SnSi11 (Cm) (-0.75% uniaxial strain along [001]) was studied in PBE, where its unit-cell edge length a equals 17.18 Å, its b-axis lattice constant equals 3.934 Å, its c equals 7.817 Å, its density equals 2.761 g/cm³, its mean NN distance equals 2.375 Å and its shortest center-to-vertex distance in the Si coordination polyhedron equals 2.344 Å.

A freestanding sheet of GaInSSe (-0.75% biaxial strain in its plane) was studied in HSE06@PBE (remark: doubtful), where its ionization energy equals 6.14 eV.

OsSbSe (P21/c) (+0.8% biaxial strain in the (001) plane) was studied in HSE06, where its calculated energy gap equals 1.84 eV.

Within PBE, Hf2WMo2C5 (R-3m) (-2% biaxial strain in the (0001) plane) is found to have an electronic density of states near the Fermi level (within about 0.2 eV) of 0.479 states/eV per atom.

Al2Ga3InN6 (P-4m2, no. 115) (-1.5% biaxial strain in the (110) plane) was studied in PBE, where its volume per atom equals 11.8 Å³ per atom.

PtPdSi2 (Pmn21) (-1.5% uniaxial strain along [100]) was studied in r²SCAN, where its volume per atom equals 14.9 Å³ per atom.

ScAlO3 (scandium aluminate) (R3c, no. 161) was studied in PBE, where its frequency of the lowest Γ-point optical mode (negative values denote imaginary frequencies) equals 229.1 cm-1.

Within TPSS, HfSiC2 (R3m, no. 160) is found to have a heat of formation of -0.11 eV per atom.

Within PET-OMAD-S (machine-learned potential), ordered Si0.5Ge0.5 (R-3m, no. 166) is found to have a G_Hill of 45.60 GPa, a Hill-averaged Young's modulus of 114.0 GPa, an elastic stiffness c11 of 144.7 GPa, an elastic stiffness c12 of 47.01 GPa, an elastic stiffness c13 of 36.94 GPa and an elastic stiffness c33 of 152.3 GPa.

Within PBEsol, HfMoPt8 (P-1) (+2.4% uniaxial strain along [001], other dimensions held) is found to have an electronic density of states near the Fermi level (within about 0.2 eV) of 1.059 states/eV per atom, a strain energy of 10.92 meV per atom and a σ (uniaxial, tension positive) of 9.141 GPa.

Within PBEsol, NaSb (P63/mmc, no. 194) is found to have an electronic density of states near the Fermi level (within about 0.2 eV) of 0.703 states/eV per atom and an energy per atom referenced to the P21/c structure of 690.3 meV per atom.

Within WC, LiAgIn2Se4 (I-4) is found to have an electron band mass of 0.11 m₀.

Within SevenNet-l3i5 (machine-learned potential), Fe2BiTiO6 (R3, no. 146) (+3% biaxial strain in the (0001) plane) is found to have a volume per atom of 12.5 Å³ per atom.

Within PET-OMAD-S (machine-learned potential), AlW (Cmmm, no. 65) is found to have a volume per atom of 15.1 Å³ per atom.

Within PET-OMat-S (machine-learned potential), Ga2AlP2Sb (P3m1) is found to have a volume per atom of 23.6 Å³ per atom.

Within r²SCAN, PbSi3 (P-4m2, no. 115) is found to have an electronic density of states near the Fermi level (within about 0.2 eV) of 0.046 states/eV per atom.

Within MS2, InGa3P4 (R3m) (+1.5% biaxial strain in the (0001) plane) is found to have an electron band mass of 0.17 m₀.

GaIn5As6 (Cm, no. 8) was studied in MACE-MPA-0 (machine-learned potential), where its G_Hill equals 21.59 GPa, its Hill-averaged Young's modulus equals 57.03 GPa, its VRH Poisson's ratio equals 0.321, its empirical Vickers hardness estimate equals 3.261 GPa, its vL (polycrystal) equals 3.942 km/s and its transverse sound velocity vt of the polycrystalline aggregate equals 2.026 km/s.

Hf2ZrBa3O9 (P4/mmm, no. 123) was studied in PET-OMat-S (machine-learned potential), where its volume per atom equals 14.9 Å³ per atom.

In3AlSc2Y2N8 (P2, no. 3) (+0.75% uniaxial strain along [001]) was studied in PBE, where its unit-cell edge length a equals 5.667 Å, its b-axis lattice constant equals 6.623 Å, its c equals 5.724 Å, its density equals 6.141 g/cm³, its mean NN distance equals 2.231 Å and its shortest center-to-vertex distance in the Sc coordination polyhedron equals 2.205 Å.

Within PBE+D3(BJ), W3MoS3Se5 (P3m1) (-3% uniaxial strain along [11-20]) is found to have a mean lateral strain ε_lat of 0.485 %.

Within PBE, NiO (nickel oxide) (R-3m, no. 166) (+1.8% shear strain between [11-20] and [1-100]) is found to have a highest Gamma-point phonon wavenumber of the calculated cell of 428.8 cm-1, a maximum local spin moment of 1.349 μ_B, a strain energy of 0.694 meV per atom and a tangential stress of 1.367 GPa. Experimentally, unstrained NiO (rhombohedral, R-3m) has an ordered moment of 2 μB (for Ni, neutron diffraction).

Within r²SCAN, cubic perovskite cesium germanium chloride is found to have a calculated energy gap of 0.99 eV.

B1 silicon carbide was studied in non-SCC DFTB (tight binding), where its total energy with respect to the P63mc structure (form 1) equals 896.9 meV per atom.